Computed values

Crystal & System & Theory & Remark & Result \\
\hline
perovskite (SrTiO$_{3}$)_8 containing 4 Sr-site La and 4 Ti-site Sc & single SQS, zero stress, space group P1, pseudocubic axes with a ≤ b ≤ c & PBEsol on r2SCAN+rVV10 geometries & not checked against measurements & average titanium Born charge along a 5.94 e; mean Born charge of titanium in the b direction 5.91 e; average Born effective charge of Ti along the c axis 5.97 e; average scandium Born charge along a 4.38 e; mean Born charge of scandium in the b direction 4.34 e; average Born effective charge of Sc along the c axis 4.62 e \\
perovskite-type SrTiO$_{3}$ in which hafnium replaces 1 of the titanium atoms in 4 formula units & (001) film, -1% epitaxial strain, P4 structure, pseudocubic cell with a ≤ b & PBEsol on r2SCAN+rVV10 geometries & not checked against measurements; functionals give different space groups; for one orientation of the dopants & average titanium Born charge along a 6.88 e; mean Born charge of titanium in the b direction 6.88 e; average Born effective charge of Ti along the c axis 6.16 e; average oxygen Born charge along a -3.08 e; mean Born charge of oxygen in the b direction -3.08 e; average Born effective charge of O along the c axis -2.95 e \\
anatase TiO2 with 2 V for Ti and 2 N for O in 8 formula units & lowest arrangement found, stress-free, space group P21, the ideal anatase cell's axes a ≤ b & PBEsol on r2SCAN+rVV10 geometries & not checked against measurements & average titanium Born charge along a 6.31 e; mean Born charge of titanium in the b direction 6.31 e; average Born effective charge of Ti along the c axis 6.03 e; average vanadium Born charge along a 5.30 e; mean Born charge of vanadium in the b direction 5.30 e; average Born effective charge of V along the c axis 4.53 e \\
anatase TiO2 with 1 Be for Ti and 1 interstitial Be in 16 formula units & lowest arrangement found, stress-free, space group P1, the ideal anatase cell's axes a ≤ b & PBEsol on r2SCAN+rVV10 geometries & not checked against measurements & average titanium Born charge along a 5.89 e; mean Born charge of titanium in the b direction 6.31 e; average Born effective charge of Ti along the c axis 5.48 e; average beryllium Born charge along a 2.10 e; mean Born charge of beryllium in the b direction 2.32 e; average Born effective charge of Be along the c axis 2.07 e \\
TiO$_{2}$ (anatase, 16 f.u.) with Ti partially replaced by 1 Al and 1 Sb & lowest-energy configuration found, zero stress, space group Pmm2, ideal anatase axes a ≤ b & PBEsol on r2SCAN+rVV10 geometries & not checked against measurements & average titanium Born charge along a 6.42 e; mean Born charge of titanium in the b direction 6.29 e; average Born effective charge of Ti along the c axis 5.49 e; average aluminum Born charge along a 3.30 e; mean Born charge of aluminum in the b direction 3.68 e; average Born effective charge of Al along the c axis 3.61 e \\
rutile TiO$_{2}$ with 1 Ti replaced by Zn and 1 oxygen vacancy in a supercell of 16 formula units & space group Cm, lowest-energy configuration sampled, fully relaxed at zero pressure, a ≤ b in the parent rutile frame & PBEsol on r2SCAN+rVV10 geometries & not checked against measurements & average titanium Born charge along a 5.87 e; mean Born charge of titanium in the b direction 5.87 e; average Born effective charge of Ti along the c axis 7.20 e; average zinc Born charge along a 2.52 e; mean Born charge of zinc in the b direction 2.52 e; average Born effective charge of Zn along the c axis 2.39 e \\
TiO$_{2}$ in the rutile structure with Y on 2 of the Ti sites and Cl on 2 of the O sites in 8 formula units & lowest arrangement found, stress-free, space group Imma, the ideal rutile cell's axes a ≤ b & PBEsol on r2SCAN+rVV10 geometries & not checked against measurements & average titanium Born charge along a 5.63 e; mean Born charge of titanium in the b direction 5.63 e; average Born effective charge of Ti along the c axis 6.32 e; average yttrium Born charge along a 4.14 e; mean Born charge of yttrium in the b direction 4.14 e; average Born effective charge of Y along the c axis 4.94 e \\
TiO$_{2}$ (structure type: anatase) & pseudomorphic (001) layer, biaxial strain ε$_{∥}$ = -1%, I41/amd, indexed on the ideal anatase cell with b ≥ a & PBEsol on r2SCAN+rVV10 geometries & not checked against measurements & average titanium Born charge along a 6.57 e; mean Born charge of titanium in the b direction 6.57 e; average Born effective charge of Ti along the c axis 5.65 e; average oxygen Born charge along a -3.29 e; mean Born charge of oxygen in the b direction -3.29 e; average Born effective charge of O along the c axis -2.83 e \\
layered perovskite Sr$_{2}$TiO$_{4}$ (Ruddlesden-Popper type) with Ba occupying 4 of the Sr sites in every 4 formula units & lowest arrangement found, stress-free, space group P4/nmm, the ideal Ruddlesden-Popper cell's axes a ≤ b & PBEsol on r2SCAN+rVV10 geometries & not checked against measurements & average titanium Born charge along a 6.88 e; mean Born charge of titanium in the b direction 6.88 e; average Born effective charge of Ti along the c axis 5.07 e; average oxygen Born charge along a -2.99 e; mean Born charge of oxygen in the b direction -2.99 e; average Born effective charge of O along the c axis -2.66 e \\
rutile-type TiO$_{2}$ & (110) film strained 25% of the way to the lattice of SnO2, space group Imma, the ideal rutile cell's axes a ≤ b & PBEsol on r2SCAN+rVV10 geometries & not checked against measurements; its symmetry isn't settled & average titanium Born charge along a 6.13 e; mean Born charge of titanium in the b direction 6.13 e; average Born effective charge of Ti along the c axis 7.49 e; average oxygen Born charge along a -3.07 e; mean Born charge of oxygen in the b direction -3.07 e; average Born effective charge of O along the c axis -3.74 e \\
BaTiO$_{3}$ perovskite with 2 Ta on Ti sites and 1 barium vacancy per 8 f.u. & minimum-energy configuration among those sampled, fully optimized, Cm symmetry, a ≤ b ≤ c in pseudocubic notation & PBEsol on r2SCAN+rVV10 geometries & not checked against measurements & average titanium Born charge along a 6.44 e; mean Born charge of titanium in the b direction 6.44 e; average Born effective charge of Ti along the c axis 6.07 e; average oxygen Born charge along a -3.09 e; mean Born charge of oxygen in the b direction -3.09 e; average Born effective charge of O along the c axis -2.98 e \\
TiO$_{2}$ (anatase, 8 f.u.) with Ti partially replaced by 2 Ga and 1 W & lowest-energy configuration found, zero stress, space group Cm, ideal anatase axes with a ≤ b & PBEsol on r2SCAN+rVV10 geometries & not checked against measurements & average titanium Born charge along a 6.26 e; mean Born charge of titanium in the b direction 6.09 e; average Born effective charge of Ti along the c axis 5.20 e; average gallium Born charge along a 4.07 e; mean Born charge of gallium in the b direction 4.19 e; average Born effective charge of Ga along the c axis 3.84 e \\
rutile TiO$_{2}$ with 2 Ti replaced by Sc and 1 oxygen vacancy in a supercell of 8 formula units & film orientation: (110), biaxial strain: -2%, configuration: lowest-energy found, space group: Imm2, axes: ideal rutile (a ≤ b) & PBEsol on r2SCAN+rVV10 geometries & not checked against measurements; for one orientation of the dopants & average titanium Born charge along a 5.23 e; mean Born charge of titanium in the b direction 5.23 e; average Born effective charge of Ti along the c axis 6.00 e; average scandium Born charge along a 4.13 e; mean Born charge of scandium in the b direction 4.13 e; average Born effective charge of Sc along the c axis 4.99 e \\
TiO$_{2}$ in the rutile structure with Sc on 1 of the Ti sites and F on 1 of the O sites in 16 formula units & space group Cm, lowest-energy configuration sampled, fully relaxed at zero pressure, a ≤ b in the parent rutile frame & PBEsol on r2SCAN+rVV10 geometries & not checked against measurements & average titanium Born charge along a 6.07 e; mean Born charge of titanium in the b direction 6.07 e; average Born effective charge of Ti along the c axis 7.44 e; average scandium Born charge along a 4.52 e; mean Born charge of scandium in the b direction 4.52 e; average Born effective charge of Sc along the c axis 4.97 e \\
perovskite-type SrTiO$_{3}$ in which calcium replaces 1 of the strontium atoms in 8 formula units & stress-free, space group P1, pseudocubic axes a ≤ b ≤ c & PBEsol on r2SCAN+rVV10 geometries & not checked against measurements & average titanium Born charge along a 7.06 e; mean Born charge of titanium in the b direction 7.05 e; average Born effective charge of Ti along the c axis 7.23 e; average oxygen Born charge along a -3.19 e; mean Born charge of oxygen in the b direction -3.19 e; average Born effective charge of O along the c axis -3.27 e \\
perovskite (SrTiO$_{3}$)_4 containing 1 Sr-site La and 1 Ti-site Al & (001) thin film with -2% in-plane biaxial strain, most stable arrangement tested, P2 phase, a ≤ b in pseudocubic notation & PBEsol on r2SCAN+rVV10 geometries & not checked against measurements; for one orientation of the dopants & average titanium Born charge along a 6.42 e; mean Born charge of titanium in the b direction 6.73 e; average Born effective charge of Ti along the c axis 6.14 e; average aluminum Born charge along a 3.91 e; mean Born charge of aluminum in the b direction 3.84 e; average Born effective charge of Al along the c axis 3.94 e \\